DFT results

rev-vdW-DF2//r2SCAN+rVV10 run on Ta(NMe2)5 adsorbed on bare GaN(10-10), coverage 0.55 × 10¹⁴ cm⁻², molecular state (remark: not checked against measurements; at best metastable, as a reacted form is lower in r2SCAN+rVV10) finished: energy of adsorption, negative when adsorption is favorable = -1.90 eV
optB86b-vdW run on monolayer ZrS2 on a polar monolayer of α-In2Se3-type In2Te3, 2×2 on √3×√3 cells, rotated by 30°, the polar layer strained to fit, the polar layer's dipole away from ZrS2, which lies on its sixfold side (remark: not checked against measurements) finished: voltage of the top-side vacuum with respect to the bottom-side vacuum = -1.150 V
HSE run on BN in F-43m, S on N's site next to S on N's site, in its lowest form at each charge (remark: the pair may not be bound; not checked against measurements) finished: ΔE^f (q = +2, E_F = E_v, hydrostatic, ΔV/V_0 = -1.5%) = 714 meV, ΔE^f (q = +2, E_F = E_v, hydrostatic, ΔV/V_0 = +1.5%) = -697 meV, ΔE_f at -2% biaxial strain in the (001) plane, lowest-energy defect orientation, q = +2, E_F = E_VBM = 1706 meV, ΔE_f at +2% biaxial strain in the (001) plane, lowest-energy defect orientation, q = +2, E_F = E_VBM = -1072 meV, formation energy at -1% strain under [110] uniaxial stress relative to the unstrained crystal, charge state +2, energetically most favourable orientation, Fermi level at the valence band maximum = 463 meV, formation energy at +1% strain under [110] uniaxial stress relative to the unstrained crystal, charge state +2, energetically most favourable orientation, Fermi level at the valence band maximum = -284 meV
harmonic transition-state theory on rev-vdW-DF2 run on dissociation of adsorbed (CH3)2NNH2 to adsorbed N(CH3)2 and NH2 on the Mo(110) surface with (CH3)3CN preadsorbed at a coverage of 2.9 nm⁻², periodic surface cell of 1.75 square nanometres (remark: this method missed its lab check on clean surfaces' barriers; any barrier to entering the layer is left out; may be too fast, as any rise to the separated fragments isn't counted) finished: log10 of the unblocked reaction probability per gas-surface encounter at 300 °C (no blocking by the layer) = -3.7
harmonic transition-state theory on optB88-vdW//rev-vdW-DF2 run on reaction Ni(CH2CHCH2)(Cp)* → Ni(cyclo[CCHCHCHCH])(CH2CHCH2)* + H* on Si-terminated NiSi2(111) precovered with 7.8 Cl per nm², periodic surface cell of 1.15 square nanometres (remark: the same calculation in rev-vdW-DF2 missed its lab check on clean surfaces' barriers; the surface itself rearranges; the layer rearranges into a higher form than its reference, and a lower one may exist; a lower path may have been missed; may be too fast, as any rise to the separated fragments isn't counted) finished: log10 k_fwd (s⁻¹) at 200 °C = -11.3, log10 k_fwd (s⁻¹) at 300 °C = -7.3, log10 k_fwd (s⁻¹) at 400 °C = -4.5, log10 of the unblocked reaction probability per gas-surface encounter at 300 °C (no blocking by the layer) = -17.4
transition-state theory on HSE06-D3(BJ)//r2SCAN+rVV10 run on mono-H-terminated Si(111), one H per top-layer Si, etch step Br2(g) → Br (on a further H) + Br (on a further Si), with the surface's Si-Si and Si-H parted, which frees HBr, with the surface's Si-H formed (the first reaction of Br2 near the Si-Si back bond of (*Si)2SiBr2; once the site has reacted with 1 HBr), in-plane supercell area: 1.15 nm2 (remark: r2SCAN+rVV10 missed its lab check on barriers; another bond may react more easily) finished: log10(rate/s⁻¹) per free site, from the gas at 1 Torr and 25 °C = -7.4, log10(rate/s⁻¹) per free site, from the gas at 1 Torr and 250 °C = -3.4, log10(rate/s⁻¹) per free site, from the gas at 1 Torr and 600 °C = -1.2, log10 of the rate coefficient in s⁻¹ for crossing the activation barrier from the adsorbed state, 25 °C = -3.9, log10 of the rate coefficient in s⁻¹ for crossing the activation barrier from the adsorbed state, 250 °C = 3.0, log10 of the rate coefficient in s⁻¹ for crossing the activation barrier from the adsorbed state, 600 °C = 6.6
r2SCAN+rVV10 run on NH2/H-terminated AlN(10-10) (one NH2 per surface Al, one H per surface N), reaction N-H* + N-Ti(NH2)3* → (N)2Ti(NH2)2* + NH3 (condensation; following N-H* + TiCl4 → N-TiCl3* + HCl and then N-TiCl3* + NH3 → N-TiCl2(NH2)* + HCl and then N-TiCl2(NH2)* + NH3 → N-TiCl(NH2)2* + HCl and then N-TiCl(NH2)2* + NH3 → N-Ti(NH2)3* + HCl; the grafted Ti is bonded to one NH and one NH2 of the surface), computational cell spanning 0.93 nm^2 (remark: charges from the smooth valence density) finished: net charge on the reacting H atom from Bader analysis of the transition state = 0.48 e, net charge on the reacting Ti atom from Bader analysis of the transition state = 2.15 e
detailed balance with unit sticking on optB88-vdW//rev-vdW-DF2 run on CpH* on RuAl(110) (Al/Ru termination) (remark: the same calculation in rev-vdW-DF2 missed its lab check on binding energies) finished: log10 of the rate constant for desorption in s⁻¹ at 200 °C = -2.2, log10 of the rate constant for desorption in s⁻¹ at 300 °C = 1.3, log10 of the rate constant for desorption in s⁻¹ at 400 °C = 3.7
r2SCAN with HSE06 band edges run on fluorite CaF2, Pb dopant on a Ca site (remark: a further charge may be stable) finished: maximum stable charge state = 2 e
r2SCAN+rVV10 run on freestanding ZrO2 membrane with (-111) faces and 6 cation layers, derived from the monoclinic P21/c polymorph, 2 substitutional In (surface-layer Zr site) and 1 V_O per 44 Å² supercell, clean slab (remark: not checked against measurements; the k-mesh can miss a band edge) finished: ionisation energy at the face closer to the dopants = 6.36 eV, ionization energy at the surface far from the dopants = 6.85 eV, electron affinity (E_vac − E_C), near-dopant face = 3.24 eV, electron affinity (EA) at the face farther from the dopants = 3.73 eV, computed energy gap (counting any surface states) = 3.1 eV
RPBE on rescaled r2SCAN geometries run on Os2Al3 in I4/mmm, free-standing 0.63 nm diameter [110] nanowire, 10 atoms per repeat, as Al6Os4 (remark: not checked against measurements) finished: per-atom excess energy E_exc vs. bulk (0 K) = 1.172 eV atom⁻¹, excess energy per unit nominal surface area at 0 K = 2.11 J/m^2
HSE run on beta-Ga2O3 in C2/m, P on O's site, on the O site with 3 Ga neighbours at a mean 1.91 Å, net spin 0 μB at charge +3 and 1 μB at charge +2, in a metastable form at charge +3 (remark: it has rearranged away from the named sites; one charge is never the lowest (negative U)) finished: generalized coordinate change ΔQ, charge states +3/+2 = 5.47 amu^½ Å, largest atom displacement on changing charge state, +3/+2 = 0.59 Å
HSE06 on r2SCAN geometries run on a-InGaZnO (In:Ga:Zn = 2:3:1), Ga atom (bonded to 4 O; 3.47 Å from the defect) at an O vacancy (charge 0; the missing O was bonded to 3 In; nearest metals In at 1.8 Å, In at 2.0 Å, In at 2.5 Å, Zn at 3.4 Å and Ga at 3.5 Å) (remark: such values missed their lab check; a learned potential made the glass; the sign means little, as η is near 1) finished: ⁷¹Ga quadrupolar coupling constant C_Q = -19.1 MHz
TASK run on O vacancy with added NH near the interface of SiO2 on relaxed Si0.25Ge0.75(001), at a depth of 0.0 Å in amorphous SiO2 from interface 1 (remark: one site in one model; a metastable level in HSE06; the passivant doesn't stay bonded at the defect; its rebonding leaves an atom further out short of a bond; the same calculation in HSE06 missed its lab check) finished: (-1/-2) charge transition level above the VBM of Si0.25Ge0.75 = 0.32 eV
r2SCAN-D4//ωB97X-D3(BJ) run on gas-phase dissociative electron attachment e⁻ + SeMe(tBu) → Se(tBu) + CH3⁻ (remark: not checked against measurements) finished: thermodynamic threshold energy at 0 K = 2.60 eV
HSE06 (relaxed in HSE06) run on H-occupied O vacancy in amorphous In-Ge oxide with In:Ge = 5:1, Fermi level at the conduction-band minimum, relative to ½O2 and ½H2 (remark: a learned potential made the glass; not checked against measurements) finished: site-to-site variation (standard deviation) of ΔH_f for the defect with charge +1 = 0.23 eV
r²SCAN run on 4H-SiC in P63mc, No. 186, Mg dopant on a Si site neighboring a vanadium dopant on a Si site, 4H polytype, charge -1, on the Si site with 4 C at 1.88 to 1.89 Å and the Si site with 4 C at 1.89 to 1.90 Å, atom: Mg with 4 C at 2.07 to 2.14 Å, part of the defect finished: ground-state partial charge on magnesium from Bader analysis = 1.57 e
one-shot HSE06 on r2SCAN+rVV10 orbitals and geometries run on freestanding ZrO2 membrane with (001) faces and 6 cation layers, derived from the monoclinic P21/c polymorph, p(2×1), clean surfaces, 1 substitutional La at Zr sites with 1 F at O sites per 54 Å² cell, dopants in the middle of the film (remark: not checked against measurements) finished: E_sol, La from hexagonal La2O3 and HF, monoclinic ZrO2 and H2O given off = -0.594 eV per La
r2SCAN on r2SCAN+rVV10 geometries run on α-cristobalite SiO2(101) surface with 4.9 single silanol groups per nm², O atom (in ClHOSb; bonded to H and Sb; accepting an H bond from O, donating an H bond to O) of the adsorbed product of the step O-SbCl2* + H2O → O-SbCl(OH)* + HCl (earlier: SbCl3 binds at O-H and loses Cl as HCl), coverage 0.61 × 10¹⁴ cm⁻² (remark: the product may have lower forms; less sure, as electrons probably drifted into a level that the hole pulls down) finished: Q_Bader of O (final state, incl. core-hole charge) = -0.80 e, ΔN_Bader of the adsorbate (core-hole state minus ground state, overestimates charge transfer) = 0.16
r2SCAN+rVV10 run on perovskite (CaTiO3)_8 containing 2 Ca-site Na and 2 Ti-site Ta, one quasirandom arrangement, vanishing stress tensor, sp. gr. P1, pseudocubic directions labeled so that a ≤ b ≤ c (remark: not checked against measurements; the perovskite cell's tilts and polarity may come from its cation order; includes local shifts around the defects) finished: mean Ti polar displacement along the a axis = 0.016 Å, mean polar off-centring of titanium along the b axis = 0.012 Å, average Ti polar off-centering along c = 0.099 Å
RPBE run on Zr/Ru(0001) (single adatom) (remark: the same calculation in r2SCAN+rVV10 missed its lab check on metal adatoms) finished: adsorption energy referenced to the isolated gas-phase atom (negative if bound) = -6.591 eV
GGA-PBEsol run on theta-Al2O3, interstitial Mo (Mo_{i}) diffusion, path: the lowest for long-range travel along one line, charge +2 (remark: a rival form or path lies close; the supercell may bias an open shell's anisotropy; not checked against measurements) finished: slope of migration energy vs. tensile biaxial strain in the (001) plane = -456 meV/%, dE_m/dε (uniaxial stress ∥ [100], tensile ε > 0) = -168 meV/%
rev-vdW-DF2 run on decomposition of surface-bound CH2CF2 to surface-bound CHCF2 and hydrogen adatom on Ir(100) finished: length of the breaking C-H bond in the transition state = 1.53 Å, magnitude of the imaginary frequency at the transition state in the rigid-slab approximation = 789 cm⁻¹, net Bader charge of the adsorbate at the transition state = -0.40 e, zero-point energy correction to the forward activation energy = -0.15 eV
r2SCAN+rVV10 run on β-Si3N4(0001) with 6.0 NH2 and 6.0 NH per nm², reaction B-N-H* + AlCl3 → B-N-AlCl2* + HCl (next cycle's ligand exchange; following N-H* + BCl3 → N-BCl2* + HCl and then N-BCl2* + NH3 → N-BCl(NH2)* + HCl and then N-BCl(NH2)* + NH3 → N-B(NH2)2* + HCl; the grafted B is bonded to one NH of the surface), 1.50 nm² cell finished: E_HOMO − E_vac of the slab before the reaction step = -4.30 eV, slab ε_LUMO referenced to the vacuum level (before reaction) = -0.56 eV, Δμ_z per cell at the TS relative to the surface before reaction (z along the outward normal) = -2.13 e Å